HSE run on indium phosphide (InP), Pt-for-In substitution, charge +1, spin 1, about Cs symmetry, nucleus: P with 1 Pt at 2.32 Å and 3 In at 2.61 to 2.64 Å, 2.32 Å from the atom with the most spin (remark: the ground state is unsure; rough, as it's sensitive to the k-mesh; the isotropic part lacks core polarization) finished: ³¹P HFC A_xx (principal value of smallest magnitude) = -5.94 MHz, ³¹P hyperfine parameter A_yy (principal value of intermediate magnitude) = 17.2 MHz, strongest principal phosphorus-31 hyperfine coupling = 30.9 MHz